Simulation summary

Q: What does transition-state theory on rev-vdW-DF2//r2SCAN+rVV10 give for the etch step (*N)2(*NH)SiCl + HF(g) + H2O(g) → (*N)2SiClF + *NH2 + H2O(g) (HF breaking the Si-N back bond (to *NH), with H2O as the proton's relay) on β-Si3N4(0001) slab covered with 6.0 Cl/nm² and 6.0 NH/nm² (cell area 1.50 nm²) (remark: r2SCAN+rVV10 missed its lab check on barriers; a lower path may exist; the path runs on past a lower adduct)?
A: The log10 of the rate constant of crossing the barrier in s⁻¹ (from the adsorbed state, 25 °C) is -26.0, the log10 of the rate constant of crossing the barrier in s⁻¹ (from the adsorbed state, 250 °C) is -11.0 and the log10 of the rate constant of crossing the barrier in s⁻¹ (from the adsorbed state, 600 °C) is -3.2.

Task: estimate the r2SCAN-D4/SMD//B3LYP-D4 result for the reaction in water with H2O2 and Al(NH2)2(NH3)(NHAl(NH2)2(NH3)) as reactants and Al(NH2)2(NH3)(OOH) and Al(NH2)3(NH3) as products (undissociated solutes at 1 mol L⁻¹ in pure water, no explicit solvent molecules) (remark: checked against only a few measurements).
Answer: Gibbs energy of reaction at 25 °C -45.3 kJ/mol

Q: What does HSE06 ΔSCF on r2SCAN+rVV10 geometries give for a C atom (in a molecule with no bond to the surface; bonded to 3 H and C; one of 2 alike) of intact adsorbed acetylacetone (enol) on α-cristobalite SiO2(101) with 4.9 single silanols per nm² (coverage 0.61 per nm²) (remark: not checked against measurements)?
A: The core-level C 1s binding-energy shift (relative to C bonded to 3 H and C in gaseous Hacac, a mean over 2 such atoms) is -0.18 eV.

Q: What does harmonic transition-state theory on rev-vdW-DF2 give for the NH3* + O* → NH2* + OH* step on the (0001) surface of Ti5Si3 with mixed Si/Ti termination (remark: this method missed its lab check on barriers; the program warned about an electronic state; an adsorbed atom has sunk below the surface)?
A: The log10 of the forward rate constant in s⁻¹ (200 °C, per site at unit coverages) is -7.0, the log10 of the forward rate constant in s⁻¹ (300 °C, per site at unit coverages) is -3.6 and the log10 of the forward rate constant in s⁻¹ (400 °C, per site at unit coverages) is -1.2.

Task: estimate the r2SCAN+rVV10 result for cleavage fracture on (0001) planes in Bi2Te3 (space group No. 166) (tetradymite structure, symmetric Te/Te termination, planes 2.97 Å apart at the cut).
Answer: longitudinal elastic stiffness along the plane's normal 32 GPa

Q: What does RPBE on r2SCAN geometries give for Fe diffusion by exchange with a vacancy in MoC (space group No. 187) (substitutional on the C site, paired with V_C) (remark: the same calculation in r2SCAN missed its lab check; a lower path may be missing)?
A: The activation energy of diffusion at a fixed vacancy concentration is 2.11 eV.

Q: What does B2GP-PLYP-D3(BJ)//ωB97X-D3(BJ) give for the gas-phase dissociative ionization e⁻ + PtMe3(NH2) → PtMe2(NH2)⁺ + CH3 + 2 e⁻ (remark: not checked against measurements)?
A: The thermochemical threshold energy at 0 K is 9.26 eV.

Q: What does HSE06 give for O_i near the o-Hf0.5Zr0.5O2(100)/a-SiO2 interface (0.1 Å into the orthorhombic Hf0.5Zr0.5O2 from interface 1, bonded to 2 Hf + 1 Zr at charge +1, bonded to 1 Hf + 1 Si + 1 Zr at charge -2) (remark: one site in one model; the defect moves or rebonds away from this site; this method missed its lab check)?
A: The transition level above valence band of amorphous SiO2 (0/-2) is 2.71 eV and the transition level below conduction band of amorphous SiO2 (0/-2) is 4.76 eV.